PdIn₂ in Fm3̄m, (111) surface, slab thickness = 14.7 Å by MACE-MPA-0 (machine-learned potential) -> surface energy 0.61 J m⁻²
MnAl₃ in P4₂/mnm, (100) surface, slab thickness = 12.4 Å by r2SCAN+rVV10 (remark: doubtful: it includes the strain energy of another functional's geometry) -> surface energy 1.78 J m⁻²
VPdS2 in P-6m2, (11-20) surface, 7.7 Å film by PET-OMAD-S (machine-learned potential) -> surface energy 1.23 J m⁻²
ZrRuRhGa in F4̄3m, (110) surface, slab thickness = 4.4 Å by rev-vdW-DF2 (remark: doubtful: it includes the strain energy of another functional's geometry) -> surface energy 2.05 J m⁻²
Hf₅PtZn₄ in P4/mmm, (101) surface, slab thickness = 12.9 Å by r²SCAN -> surface energy 1.96 J m⁻²
CoAgCu₄ in P4mm, (110) surface, slab thickness = 7.3 Å by GGA-PBEsol -> surface energy 1.66 J m⁻²
Sc5Co2 in C2/c, (001) surface, 6.3 Å film by r²SCAN -> surface energy 1.46 J m⁻²
Pd₄Ag₅ in I4/mmm, (001) surface, slab thickness = 6.0 Å by GGA-PBEsol -> surface energy 1.51 J m⁻²
ScBiSe₃ in P2₁/m, (010) surface, slab thickness = 7.9 Å by r²SCAN -> surface energy 0.49 J m⁻²
Ir2S3 in Pbcn, (010) surface, 12.0 Å film by GGA-PBEsol -> surface energy 1.51 J m⁻²
Pt₂NiCu₃ in I4₁/amd, (001) surface, slab thickness = 16.5 Å by MACE-MPA-0 (machine-learned potential) -> surface energy 1.50 J m⁻²
PtPdAgB in R3m, (11-20) surface, 9.2 Å film by BLYP (remark: doubtful: it includes the strain energy of another functional's geometry) -> surface energy 0.95 J m⁻²
Sr4Sb2N in I4/mmm, (100) surface, 12.6 Å film by SCAN+rVV10 (remark: doubtful: it includes the strain energy of another functional's geometry) -> surface energy 0.75 J m⁻²
Ti2GeN in R-3m, (11-20) surface, 4.5 Å film by GGA-PBEsol -> surface energy 2.03 J m⁻²
Hf₄GaGeC₂ in P6̄m2, (112̄0) surface, slab thickness = 8.2 Å by r2SCAN+rVV10 (remark: doubtful: it includes the strain energy of another functional's geometry) -> surface energy 2.57 J m⁻²
LiSrBi in P4/nmm, (100) surface, slab thickness = 4.8 Å by GGA-PBEsol -> surface energy 0.66 J m⁻²
Rb₂TaCl₆ in Fm3̄m, (111) surface, slab thickness = 23.0 Å by PET-MAD-S 1.6 (machine-learned potential) -> surface energy 0.09 J m⁻²
Sc4IrNi2 in R-3m, (0001) surface, 14.4 Å film by SevenNet-l3i5 (machine-learned potential) -> surface energy 0.56 J m⁻²
Mg₄Sc₅Rh in P4/mmm, (110) surface, slab thickness = 9.2 Å by GGA-PBEsol -> surface energy 1.18 J m⁻²
SrPdTe in P-6m2, (11-20) surface, 9.2 Å film by GGA-PBEsol -> surface energy 0.76 J m⁻²
CuNiSbS₃ in P2₁2₁2₁, (001) surface, slab thickness = 12.1 Å by LDA (remark: doubtful: it includes the strain energy of another functional's geometry) -> surface energy 0.46 J m⁻²
LuSeO₃Cl in Pnma, (010) surface, slab thickness = 10.2 Å by GGA-PBEsol -> surface energy 0.43 J m⁻²
BeZn₂SeTe₂ in P3m1, (112̄0) surface, slab thickness = 10.2 Å by HSE -> surface energy 0.28 J m⁻²
NbMn₂ Laves phase, (101̄0) surface, slab thickness = 8.2 Å by r²SCAN (remark: doubtful: it includes the strain energy of another functional's geometry) -> surface energy 3.16 J m⁻²